Compound	Space group	System	Method	Remark	Result
orthorhombic Pt3Cd(010) surface	Cmmm	outermost layer half a layer of Pt, subsurface PtCd	DFT-r2SCAN	-	work function 5.02 eV
orthorhombic KCa4(BO3)3	Ama2	hydrogen interstitial	DFT-HSE06	-	transition level above valence band (+1/-1) 3.87 eV; transition level below conduction band (+1/-1) 2.61 eV
tetragonal Ag2CdO4	I41/a	silver self-interstitial	DFT-HSE06	further charges may be stable	transition level above valence band (+2/+1) 0.64 eV; transition level below conduction band (+2/+1) 1.51 eV; transition level above valence band (+1/0) 2.14 eV; transition level below conduction band (+1/0) 0.01 eV
orthorhombic ZnGeAsP(011) surface	I212121	outermost layer half a layer of As, subsurface Zn	DFT-r2SCAN	-	mean surface energy 0.89 J/m²; empty surface states below conduction bottom 0.82 eV; mean tensile surface stress averaged over directions 2.4 N/m
2H-BaNiO3	P63/mmc	Cl on O's site, in the growth that favours it most	r2SCAN with HSE06 band edges	further charges may be stable	formation energy with Fermi level at valence band top (charge +1) 0.31 eV; formation energy with Fermi level at valence band top (charge 0) 2.27 eV
monoclinic La(SO4)Cl(010) surface	P21/c	outermost layer La, subsurface O, from the bulk band edges	DFT-HSE06	-	ionization potential 7.23 eV
tetragonal AgCu2SbS4	I-42m	-	DFT-r2SCAN	-	nearest neighbours (Cu–S) 2.30 Å; nearest neighbours (Sb–S) 2.41 Å; nearest neighbours (Ag–S) 2.54 Å
zincblende InP	-	neutral phosphorus vacancy defect, in the phosphorus-rich limit	r2SCAN+rVV10	-	unrelaxed formation energy 3.42 eV; change of net moment 1 μB